- Ni3InSn2 [P6/mmm], Pb substituting for In, 1 in 6: MACE-MPA-0 (machine-learned potential) ΔE<sub>sub</sub> 0.60 eV
- BaAu<sub>3</sub>Si [C2/m], La<sub>Ba</sub>, 1 in 6: DFT (PBEsol) ΔE<sub>sub</sub> -0.27 eV
- Au<sub>3</sub>Cu [Pm-3m], Rh<sub>Au</sub>, 1 in 24: DFT (PBEsol) (remark: doubtful) ΔE<sub>sub</sub> 0.13 eV
- Ag<sub>2</sub>Cu<sub>3</sub> [P4/nmm], Zn<sub>Ag</sub> (13-fold site), 1 in 16: BEEF-vdW ΔE<sub>sub</sub> -0.23 eV
- TiS<sub>3</sub> [P2<sub>1</sub>/m], Fe<sub>Ti</sub>, 1 in 8: MACE-MPA-0 (machine-learned potential) (remark: doubtful: it includes the strain energy of another functional's geometry) ΔE<sub>sub</sub> 4.03 eV
- ordered Mg<sub>0.75</sub>Hg<sub>0.25</sub>Se [P-43m], As<sub>Se</sub>, 1 in 16: HSE06 hybrid DFT (remark: doubtful: it includes the strain energy of another functional's geometry) ΔE<sub>sub</sub> 3.12 eV
- CaMgPd<sub>2</sub>Si<sub>2</sub> [P-3m1], Pt<sub>Pd</sub>, 1 in 18: DFT (PBEsol) ΔE<sub>sub</sub> -0.47 eV
- ordered BaZr<sub>0.5</sub>Ti<sub>0.5</sub>O<sub>3</sub> [Fm-3m], Sc<sub>Zr</sub>, 1 in 4: DFT (PBEsol) ΔE<sub>sub</sub> 2.18 eV
- W<sub>2</sub>P<sub>3</sub> [C2/m], S<sub>P</sub> (site 1 of 3), 1 in 18: SOGGA11 (remark: doubtful: it includes the strain energy of another functional's geometry) ΔE<sub>sub</sub> -0.04 eV
- Sr<sub>2</sub>CrN<sub>3</sub> [P-1], Ba<sub>Sr</sub> (site 1 of 2), 1 in 12: DFT (PBEsol) ΔE<sub>sub</sub> 0.38 eV
- Cs2AgInCl6 [I4/mmm], Se substituting for Cl, 1 in 18: r2SCAN+D4 ΔE<sub>sub</sub> 2.99 eV
- stannite-type Cu<sub>2</sub>CdSnS<sub>4</sub>, Co<sub>Cu</sub>, 1 in 8: DFT (PBEsol) ΔE<sub>sub</sub> 0.85 eV
- In<sub>3</sub>Ga<sub>2</sub>AlAs<sub>6</sub> [P2], Pb<sub>In</sub> (site 2 of 2), 1 in 6: PET-OMAD-S (machine-learned potential) ΔE<sub>sub</sub> 1.09 eV
- stannite Cu<sub>2</sub>CdSiTe<sub>4</sub>, Bi<sub>Te</sub>, 1 in 16: DFT-LDA (remark: doubtful: it includes the strain energy of another functional's geometry) ΔE<sub>sub</sub> 1.14 eV
- β-Cu<sub>3</sub>V<sub>2</sub>O<sub>8</sub>, W<sub>V</sub>, 1 in 4: HSE06 hybrid DFT (remark: not the ground state; doubtful: it includes the strain energy of another functional's geometry) ΔE<sub>sub</sub> 1.62 eV
- Yb<sub>3</sub>InC [Pm-3m], Sn<sub>In</sub>, 1 in 8: BEEF-vdW ΔE<sub>sub</sub> -0.80 eV